Na2CuPdBr6 (space group P21/c) by r²SCAN+U+rVV10 => electrons per atom (filled shells, Cu 3d) 9.7, band centre from the valence band top (filled shells, Cu 3d) -2.46 eV, electrons per atom (filled shells, Pd 4d) 8.7, band centre from the valence band top (filled shells, Pd 4d) -3.07 eV, electrons per atom (filled shells, Br 4p) 5.5, band centre from the valence band top (filled shells, Br 4p) -2.67 eV